Simulation summary

Compound & Symmetry & Theory & Remark & Energy above the lowest-energy combination of other phases [meV/atom] \\
\hline
BaGa$_4$O$_7$ & P-31c & r²SCAN & - & -5 \\
CaAlBO4 & P21 & r²SCAN & - & 56 \\
Hf4TlC2Bi3 & P-3m1 & r²SCAN & with spin-orbit coupling & 54 \\
K$_4$O$_5$Pt & C2 & r²SCAN & - & 105 \\